Calculated properties

Calculations on the reaction AsH3(g) → AsH2* + H* (dissociative adsorption) at the two atoms of the upper terrace's last dimer (bare Si and bare Si) on otherwise H-covered Si(001)-2×1 with rebonded SB steps (4.73 nm² cell) with HSE06-D3(BJ)//r2SCAN+rVV10 with a ωB97M-V cluster correction (remark: not checked against measurements) yield an adsorption energy before reaction (negative if bound) of -0.73 eV and a reaction energy (from the separated reactants to the product) of -2.61 eV.
With HSE06-D3(BJ)//r2SCAN+rVV10, we obtain for the reaction O-H* + Si(nPr)Cl3 → O-SiCl3* + C3H8 (first ligand exchange) on amorphous SiO2 with 4.1 OH/nm² (lateral cell area of 1.45 nm²) (remark: not checked against measurements; one patch of a glass that a learned potential made) an adsorption energy before reaction (negative if bound) of -0.93 eV, a reaction energy (from the separated reactants to the separated products) of -1.47 eV, a reaction energy (from the separated reactants to the adsorbed products, before desorption) of -1.81 eV and a desorption energy of the gaseous product of 0.35 eV.